DFT results

orthorhombic FeNi14Pt in Amm2 (-2.25% biaxial strain in the (100) plane, other dimensions held) was studied in HSE06, where its density of states within about 0.4 eV of the Fermi level equals 0.269 states/eV per atom, its spin polarisation near the Fermi level equals -20.50 % and its largest spin moment on one atom equals 3.303 μB. Within r²SCAN, Cd4Hg2SeSTe4 in C222 (+1% biaxial strain in the (001) plane) is found to have a computed band gap of 0.3 eV. monoclinic Fe2Pd8Ru in C2/m was studied in MACE-MPA-0 (machine-learned potential), where its shear modulus (Hill average) equals 67.36 GPa, its Young's modulus (Hill average) equals 178.7 GPa, its Poisson's ratio (Hill average) equals 0.327, its longitudinal speed of sound in a polycrystal equals 4.905 km/s, its transverse speed of sound in a polycrystal equals 2.490 km/s and its elastic Debye temperature equals 338.5 K. Ir2CdGa in Fm-3m was studied in LDA, where its elastic constant C44 equals 68.44 GPa, its Poisson's ratio (Hill average) equals 0.377, its longitudinal speed of sound in a polycrystal equals 4.488 km/s, its transverse speed of sound in a polycrystal equals 1.996 km/s and its elastic Debye temperature equals 273.5 K. orthorhombic Li8O8PbSn in Amm2 was studied in evGW@r2SCAN, where its computed band gap equals 4.9 eV. Within PBEsol, tetragonal NiPd2 in I4/mmm (spins ferromagnetic) is found to have an elastic constant C13 of 182.8 GPa, an elastic constant C33 of 253.6 GPa, an elastic constant C44 of 114.9 GPa, a largest spin moment on one atom of 0.882 μB, a Poisson's ratio (Hill average) of 0.336 and a longitudinal speed of sound in a polycrystal of 5.224 km/s. orthorhombic NiRu5W2 in Amm2 (+2% biaxial strain in the (001) plane, other dimensions held) was studied in HSEsol (remark: doubtful: the average over energy may be far from the value at the Fermi level itself, and can even change the other way), where its density of states within about 0.2 eV of the Fermi level equals 0.444 states/eV per atom. tetragonal MnZnZr2 in P4/mmm was studied in PBEsol, where its density of states within about 0.2 eV of the Fermi level equals 0.814 states/eV per atom and its mean Fermi velocity equals 3.270 10⁵ m/s. Within HSE06, tetragonal BaCl4Sr in P4/mmm is found to have a bulk modulus of 33 GPa. Within HISS, Co3Zn2B2 in Cmmm (spins alternating (001) planes) (remark: doubtful: the cell isn't fully relaxed) is found to have a volume of 10 Å³ per atom. Within PBEsol, tetragonal BiGaIn6 in P4/mmm (+3% biaxial strain in the (100) plane, other dimensions held) is found to have a density of states within about 0.2 eV of the Fermi level of 0.473 states/eV per atom and a mean in-plane stress, positive in tension of 2.444 GPa. trigonal O6SbYZr in P-31c was studied in MACE-MPA-0 (machine-learned potential), where its shear modulus (Hill average) equals 63.78 GPa, its Young's modulus (Hill average) equals 164.7 GPa, its highest zone-centre vibration of the computed cell equals 649.9 cm⁻¹, its energy relative to the P312 order equals 0.416 meV/atom, its Poisson's ratio (Hill average) equals 0.291 and its longitudinal speed of sound in a polycrystal equals 6.354 km/s.